Simulation summary

Compound, Symmetry, Case, measured, Method, Remark, Result
L21 AlFeCo2, -, "In(Fe), 1 out of 8", -, r²SCAN+rVV10, -, density of states within about 0.4 eV of the Fermi level 0.474 states/eV per atom; spin polarisation near the Fermi level -14.85 %; net spin moment of the cell 35.57 μB; largest spin moment on one atom 2.964 μB
trigonal SiC, P3m1, "Cu(Si) (site 5 of 5), 1 out of 35", "undoped SiC (6H, P63mc): band gap 3.0 eV (300 K)", DFT-HSE06, "doubtful: the run may have ended in a false, metastable or unconverged electronic or spin state", calculated widest gap near the Fermi level 1.161 eV; calculated gap between filled and empty levels 0.999 eV; net spin moment of the cell 1 μB; largest spin moment on one atom 0.217 μB
tetragonal intermetallic Ta2MoGa, P4/mmm, -, -, DFT-PBEsol, without LO-TO splitting, highest zone-center phonon 244 cm⁻¹
trigonal gallium aluminum indium antimonide Ga3Al19In2Sb24, P31m, near pair, -, DFT-PBEsol, -, interaction energy of the pair (negative for attraction) 0.067 eV
monoclinic Zn3Cd3S4Se2, C2, "(100)-oriented surface, 6.0 Å thick film", -, rev-vdW-DF2, -, ionization energy 6.03 eV
CrIr3, P63/mmc, "neutral Cr vacancy, 24-atom cell", -, DFT-r2SCAN, doubtful, net spin moment of the cell 4.514 μB
trigonal Y2CI2, P-3m1, "2D sheet, 3-layer stack", -, r²SCAN+rVV10, -, electron affinity 4.56 eV
Nb2CuZn3, P63/mmc, -, -, DFT-PBEsol, without LO-TO splitting, highest zone-center phonon 323 cm⁻¹
Ti3Co2, P4/mmm, "(110) surface, 8.3 Å film", -, DFT-PBEsol, doubtful: two programs disagree under PBEsol, density of states within about 0.2 eV of the Fermi level 0.971 states/eV per atom; largest spin moment on one atom 0.000 μB
monoclinic Al2Ga4PAs5, Pm, "neutral V(As) (site 5 of 5), 24-atom simulation cell", -, DD-RSH-CAM, "doubtful: the moment doesn't fit the electron count, so bands are partly filled on this k-mesh", calculated widest gap near the Fermi level 0.358 eV; calculated gap between filled and empty levels 0.000 eV; net spin moment of the cell 0.750 μB; largest spin moment on one atom 0.067 μB
tetragonal Al3InP2As2, P-4m2, "neutral As(P), 32-atom simulation cell", -, sX-LDA, -, calculated widest gap near the Fermi level 1.617 eV; calculated gap between filled and empty levels 1.617 eV
tetragonal intermetallic IrPd2Zn5, I4/mmm, -, -, PET-OMat-S (machine-learned potential), -, volume 14.4 Å³ per atom
D1a Ni4W, -, -, -, BEEF-vdW, -, density of states within about 0.4 eV of the Fermi level 0.989 states/eV per atom
Sr2Zn3InAl4, C222, "Ga substituting for Zn (4-fold site), 1 in 9", -, DFT-HSE06, doubtful, substitution energy -0.19 eV
orthorhombic tantalum vanadium oxide TaVO5, Pnma, "Pb(V), 1 out of 4", -, MS-PBEl, -, net spin moment of the cell 1 μB; largest spin moment on one atom 0.642 μB
LiNbO3-type ZnGeO3, -, "Se(Ge), 1 out of 8", -, vdW-DF3-opt1, -, substitution energy 4.22 eV
triclinic zirconium nickel phosphide Zr2Ni2P3, P-1, "Pd(Ni) (site 1 of 2), 1 out of 8", -, DFT-PBEsol, -, density of states within about 0.4 eV of the Fermi level 0.441 states/eV per atom
Mg9In2Sn, P4/mmm, "Cd substituting for Mg (site 1 of 4), 1 in 36", -, BEEF-vdW, -, substitution energy 0.11 eV
cubic intermetallic ZrTiMoCu, F-43m, -, -, DFT-PBEsol, -, density of states within about 0.4 eV of the Fermi level 0.771 states/eV per atom
orthorhombic Al2GaPSb2, Imm2, -, -, DFT-PBEsol, -, electron effective mass 0.18 electron masses
rhombohedral intermetallic Ba8RhAu4, R-3m, "Pt(Au) (site 1 of 2), 1 out of 8", -, DFT-HSE06, doubtful: it includes the strain energy of another functional's geometry, substitution energy -0.05 eV
tetragonal GeS2, P42/nmc, "Ru(Ge), 1 out of 8", -, r²SCAN+D3(BJ), doubtful, net spin moment of the cell 1.999 μB; largest spin moment on one atom 0.954 μB
tetragonal intermetallic Au4Ag3Al, P4/mmm, "neutral V(Al), 32 atoms per supercell, pure elements as reference", -, DFT-r2SCAN, -, formation energy 0.40 eV
Y4ZnPdAu2Al8, Cm, -, -, DFT-PBEsol, -, density of states within about 0.4 eV of the Fermi level 0.371 states/eV per atom; energy of mixing from Y2PdAuAl4 and Y2ZnAuAl4 in the Amm2 structure -3.319 meV/atom